Calculated properties

| Formula | Space group | System | Theory | Remark | Result |
|---|---|---|---|---|---|
| (110) RuPt surface | P4/nmm, tetragonal | 3.8 Å thin film | r2SCAN+D3(BJ)-ATM | - | density of states N(E) averaged over approximately E_F ± 0.2 eV 1.392 states/eV per atom |
| FePt4 | I4/m | (110) surface, 4.3 Å film | PBEsol | - | density of states N(E) averaged over approximately E_F ± 0.2 eV 1.568 states/eV per atom; spin polarization near E_F -16.28 %; largest on-site spin moment 3.184 Bohr magnetons |
| Rh₂Pt₃ | I4/mmm, tetragonal | - | vdW-DF2 | - | density of states N(E) averaged over approximately E_F ± 0.2 eV 1.819 states/eV per atom |
| Ti2NbPd | P4/mmm | (110) surface, 6.7 Å film | HSE06 | - | density of states N(E) averaged over approximately E_F ± 0.2 eV 1.040 states/eV per atom |
| Ba2O | P4/nmm | (100) surface, 12.6 Å film | AM05 | - | density of states N(E) averaged over approximately E_F ± 0.2 eV 0.795 states/eV per atom |
| Y₃Au₂Zn | - | (110)-oriented slab, roughly 13 Å in thickness, outermost Au sites occupied by Li | HSE06 | - | density of states N(E) averaged over approximately E_F ± 0.2 eV 0.672 states/eV per atom |
| (010) TiIrO₄ surface | Pmn2₁, orthorhombic | 9.1 Å thin film | r2SCAN | doubtful: the average over energy may be far from the value at the Fermi level itself, and can even change the other way | density of states N(E) averaged over approximately E_F ± 0.2 eV 0.398 states/eV per atom |
| (0001) Pt₈Ag surface | P-31m, trigonal | 13.6 Å thin film | MS1 | doubtful | density of states N(E) averaged over approximately E_F ± 0.2 eV 1.527 states/eV per atom |
| PdNi3B2 | Fmm2 | (110) surface, 5.6 Å film | PBEsol | doubtful: the cells may differ in a second way, such as a distortion that only some of them made, so their differences needn't come from the stated change | density of states N(E) averaged over approximately E_F ± 0.2 eV 0.672 states/eV per atom |
| CaCo₂P₂ | - | (100)-oriented slab, ≈8-Å-thick layer, indices in the ordered crystal's lattice basis | LDA | - | density of states N(E) averaged over approximately E_F ± 0.2 eV 0.805 states/eV per atom |
| (110) YbPb surface | P4/mmm, tetragonal | 12.5 Å thin film | r2SCAN | doubtful | density of states N(E) averaged over approximately E_F ± 0.2 eV 1.919 states/eV per atom |
| ScZrRuGa | P4mm | - | rev-vdW-DF2 | - | density of states N(E) averaged over approximately E_F ± 0.2 eV 0.370 states/eV per atom; average Fermi velocity 3.166 10⁵ m/s |
| (001) LaPdGe₂ surface | Cmcm, orthorhombic | 6.6 Å thin film | HISS | - | density of states N(E) averaged over approximately E_F ± 0.2 eV 0.598 states/eV per atom |
| (110) NbMoCr₂C₂ surface | P4mm, tetragonal | 6.5 Å thin film | PBEsol | - | density of states N(E) averaged over approximately E_F ± 0.2 eV 0.828 states/eV per atom |
| (101) Nb₂Ru₃Al surface | P4/mmm, tetragonal | 11.7 Å thin film | vdW-DF | - | density of states N(E) averaged over approximately E_F ± 0.2 eV 0.642 states/eV per atom |
| GaAl₃N₃Sb | P3m1, trigonal | - | rVV10 | - | density of states N(E) averaged over approximately E_F ± 0.2 eV 0.138 states/eV per atom |
| (100) Ti₂RuCoSi₂ surface | Pmn2₁, orthorhombic | 7.6 Å thin film | PBEsol | - | density of states N(E) averaged over approximately E_F ± 0.2 eV 0.840 states/eV per atom |
| (001) LaPdSn surface | Pnma, orthorhombic | 4.0 Å thin film | r2SCAN | - | density of states N(E) averaged over approximately E_F ± 0.2 eV 0.736 states/eV per atom |
| (110) TiRu₂Pt₂Al₃ surface | P4mm, tetragonal | 4.4 Å thin film | PBEsol | - | density of states N(E) averaged over approximately E_F ± 0.2 eV 0.762 states/eV per atom |
| (10-10) NbNi₂ surface | P6₃/mmc, hexagonal | 12.3 Å thin film | PBEsol | - | density of states N(E) averaged over approximately E_F ± 0.2 eV 1.348 states/eV per atom |
| Ti₂NiAu | P4mm, tetragonal | - | r2SCAN | - | density of states N(E) averaged over approximately E_F ± 0.2 eV 0.698 states/eV per atom; average Fermi velocity 2.949 10⁵ m/s |
| (111) elemental iron surface | Fm-3m, cubic | 5.9 Å thin film | HSE06 | doubtful: the run may have ended in a false, metastable or unconverged electronic or spin state | density of states N(E) averaged over approximately E_F ± 0.2 eV 0.625 states/eV per atom; spin polarization near E_F -55.97 %; largest on-site spin moment 3.066 Bohr magnetons |
| Ti₄SiBi₂ | - | (101)-oriented slab, ≈9-Å-thick layer, indices in the ordered crystal's lattice basis | PBEsol | - | density of states N(E) averaged over approximately E_F ± 0.2 eV 1.250 states/eV per atom |
| (110) V₂NiCu surface | P4/mmm, tetragonal | 8.8 Å thin film | vdW-DF3-opt1 | - | density of states N(E) averaged over approximately E_F ± 0.2 eV 1.141 states/eV per atom |